(101) surface of α-cristobalite SiO₂ with 4.9 Q³ silanols/nm², band of the Hf-O stretch of OH bonded to Hf (mixed with the bend of OH bonded to Hf and Si; the 2nd highest in wavenumber of 3 such; one mode per cell) at the reacting site after the step O-Hf(C5H5)(OH)2* + H2O → O-Hf(OH)3* + CpH (earlier: HfCp(NMe2)3 binds at O-H and loses NMe2 as HNMe2, then H2O replaces the grafted group's NMe2 with OH, releasing HNMe2 (twice)), cell covering 1.6 square nanometres | rev-vdW-DF2 (remark: the product may have lower forms) | average bond length for the stretching mode 1.991 Å